Computed values

r2SCAN+rVV10 run on polar orthorhombic ZrO₂ containing Sn on 6.25% of cation sites and uncompensated V_O on 3.12% of O sites, stress-free, one quasi-random Zr30Sn2O62 cell (remark: not checked against measurements) finished: bulk modulus K (VRH) = 185 GPa, shear modulus (Voigt–Reuss–Hill average) = 97 GPa
transition-state theory on r2SCAN+rVV10 run on amorphous SiO₂ with 4.1 OH per 100 Å² of surface, reaction O-H* + Hf(NMe2)4 → O-Hf(NMe2)3* + HNMe2 (Hf(NMe2)4 = tetrakis(dimethylamido)hafnium) at a full inhibitor layer of trimethoxy(propyl)silane (bound by Si(nPr)(OMe)3 + H* → SiC5H13O2* + CH4O; 2.8 per nm²), less one molecule per cell,, 1.45 nm² cell, gas at 10 Pa (remark: not checked against measurements; one patch of a glass that a learned potential made; the slab has a lower form; with estimated vibrations) finished: activation energy of the reaction from the adsorbed state, from the local Arrhenius slope at 250 °C = 0.03 eV, log10 of the prefactor of the reaction from the adsorbed state in s⁻¹ at 250 °C = 10.9, base-10 logarithm of the unimolecular rate constant from the adsorbed state in s⁻¹ at 250 °C = 10.6, log10(k_−1/s⁻¹) for the reverse step at 250 °C = 2.6, Arrhenius-form activation energy for release of the gaseous product from the surface at 250 °C = 0.68 eV, log10 of the pre-exponential factor for product desorption in s⁻¹ at 250 °C = 15.8
RPBE//rev-vdW-DF2 run on the reaction HCOOH* → HCOO* + H* on Rh(111) precovered with 4.0 CH3C per nm², 1.01 nm² cell (remark: any barrier to entering the layer is left out) finished: TS energy vs. gas-phase reactant = 0.37 eV
DFT-r2SCAN run on sylvanite AuAgTe₄, r2SCAN structure, axes b < a < c (remark: without dispersion, so weakly bound layers or chains may lie too far apart; its Fermi surface is small, so slight doping could change this greatly; it has a gap, or nearly one, in some functional, so may be no metal) finished: mean Fermi velocity v_F = 3.27 ×10⁵ m/s